Simulation summary

the SrLa2(10-11) surface in P-3m1 (9.3 Å thick) was studied in HSE06 hybrid DFT, where its density of states within about 0.2 eV of the Fermi energy equals 1.300 states/eV per atom. The (100) surface of Co2PtNi8 in C2/m (12.3 Å film) was studied in BEEF-vdW, where its density of states within about 0.2 eV of the Fermi energy equals 1.380 states/eV per atom, its spin polarization P close to the Fermi level equals -76.18 % and its largest local spin magnetic moment μ_spin equals 2.010 μB. the Y3AsS2(11-20) surface in P-3m1 (7.9 Å thick) was studied in HSE12, where its density of states within about 0.2 eV of the Fermi energy equals 0.374 states/eV per atom. the Ag2AuIn(11-20) surface in P3m1 (4.5 Å thick) was studied in DFT (PBEsol) (remark: doubtful), where its density of states within about 0.2 eV of the Fermi energy equals 0.470 states/eV per atom. W2MoCrN4 in P-6m2 was studied in DFT (PBEsol), where its density of states within about 0.2 eV of the Fermi energy equals 0.495 states/eV per atom, its Hill shear modulus equals 225.8 GPa, its VRH Young's modulus equals 568.2 GPa, its C11 equals 660.7 GPa, its C12 equals 240.8 GPa and its C13 equals 223.9 GPa. Within DFT (PBEsol), the (0001) surface of MnAu3 in P63/mmc (4.7 Å film) (remark: not the ground state) is found to have a density of states within about 0.2 eV of the Fermi energy of 0.355 states/eV per atom and a largest local spin magnetic moment μ_spin of 4.239 μB. Within DFT (PBEsol), the SrMgAuAg(11-20) surface in R3m (9.4 Å thick) is found to have a density of states within about 0.2 eV of the Fermi energy of 0.467 states/eV per atom. Within r2SCAN meta-GGA, the ordered Ta0.5Nb0.5C(001) surface in I4_1/amd (8.9 Å thick) is found to have a density of states within about 0.2 eV of the Fermi energy of 0.330 states/eV per atom. Within r2SCAN meta-GGA, Sc5CoGa4 in P4/mmm is found to have a density of states within about 0.2 eV of the Fermi energy of 0.370 states/eV per atom, a spin polarization P close to the Fermi level of 18.95 % and a largest local spin magnetic moment μ_spin of 1.480 μB. the CrAl12(001) surface in Im-3 (11.2 Å thick) was studied in HSE06 hybrid DFT, where its density of states within about 0.2 eV of the Fermi energy equals 0.278 states/eV per atom. the CoAl6Ge2(10-10) surface in P-62m (5.7 Å thick) was studied in SOGGA, where its density of states within about 0.2 eV of the Fermi energy equals 0.448 states/eV per atom. Mg4Rh2PtAu in R-3m was studied in r2SCAN meta-GGA, where its density of states within about 0.2 eV of the Fermi energy equals 0.157 states/eV per atom.